Calculated properties

## tetragonal GeMgRb2S4 (I-42m)
PBEsol results
lowest Γ-point phonon frequency excluding acoustic modes (imaginary reported as negative): 59.45 cm-1
average high-frequency dielectric constant: 4.375
long-wavelength refractive index n_∞ averaged over polarisation directions: 2.092
birefringence Δn (n_e − n_o): 0.122

## triclinic Ga2HgSe2Te2 (P1)
PBEsol results
lowest Γ-point phonon frequency excluding acoustic modes (imaginary reported as negative): 43.27 cm-1

## monoclinic CFe2Ge2LaY (Cm)
PET-OMat-S (machine-learned potential) results
lowest Γ-point phonon frequency excluding acoustic modes (imaginary reported as negative): 100.5 cm-1

## Sr2MgBr6 (C2/m)
rev-vdW-DF2 results
lowest Γ-point phonon frequency excluding acoustic modes (imaginary reported as negative): 43.25 cm-1

## tetragonal Co4Cu4Ru (I4/mmm)
SevenNet-l3i5 (machine-learned potential) results
lowest Γ-point phonon frequency excluding acoustic modes (imaginary reported as negative): 134.0 cm-1

## cubic perovskite CaNbO3 (Pm-3m)
HSE06 results
lowest Γ-point phonon frequency excluding acoustic modes (imaginary reported as negative): -82.43 cm-1

## trigonal C4SiTa2V (P3m1)
PET-OMAD-S (machine-learned potential) results
lowest Γ-point phonon frequency excluding acoustic modes (imaginary reported as negative): 67.85 cm-1

## tetragonal AgCaPb2Pd (I-4m2)
PET-OMat-S (machine-learned potential) results
lowest Γ-point phonon frequency excluding acoustic modes (imaginary reported as negative): -40.87 cm-1

## tetragonal Ni3PtV2 (P4/mmm)
PBEsol results
lowest Γ-point phonon frequency excluding acoustic modes (imaginary reported as negative): 85.64 cm-1

## orthorhombic Fe5Si (Cmmm)
PET-OMat-S (machine-learned potential) results
lowest Γ-point phonon frequency excluding acoustic modes (imaginary reported as negative): 122.7 cm-1

## trigonal C2In2TaZr3 (P3m1)
PBEsol results
lowest Γ-point phonon frequency excluding acoustic modes (imaginary reported as negative): 59.53 cm-1

## rhombohedral Ga4In3N7 (R3m)
PET-OMat-S (machine-learned potential) results
lowest Γ-point phonon frequency excluding acoustic modes (imaginary reported as negative): -74.21 cm-1

## orthorhombic Bi3GaSnZn (Imm2)
PBEsol results
lowest Γ-point phonon frequency excluding acoustic modes (imaginary reported as negative): 23.36 cm-1

## trigonal AuSbSn (P3m1)
PBEsol results
lowest Γ-point phonon frequency excluding acoustic modes (imaginary reported as negative): 93.63 cm-1

## hexagonal Kr (krypton) (P63/mmc), uniaxial strain ∥ [1-100]: -1%
HSE06+D3 results
lowest Γ-point phonon frequency excluding acoustic modes (imaginary reported as negative): 17.78 cm-1

## trigonal CoNiRu (P3m1)
SevenNet-0 (machine-learned potential) results
lowest Γ-point phonon frequency excluding acoustic modes (imaginary reported as negative): 45.61 cm-1